Sc5ZrP6 (C2/m), neutral Zr-on-Sc antisite (site 2 of 3), 36-atom cell | optB86b-vdW | density of states within about 0.4 eV of the Fermi level 0.247 states/eV per atom
AlCTi3 (C2/m), Co_Al, on 1 of 7 sublattice sites | PBEsol | density of states within about 0.4 eV of the Fermi level 0.645 states/eV per atom | spin polarisation near the Fermi level 0.62 % | net spin moment of the cell 0.998 μB | largest spin moment on one atom 1.177 μB
ordered Si1.5Ge0.5C (P-4m2), neutral V_Ge, periodic cell with 48 atoms | r2SCAN+D3(BJ)+SOC (remark: doubtful) | density of states within about 0.4 eV of the Fermi level 0.154 states/eV per atom
Ca2PdSrY (P4/mmm), neutral V_Ca (site 2 of 2), periodic cell with 30 atoms | HSE06 | density of states within about 0.4 eV of the Fermi level 0.758 states/eV per atom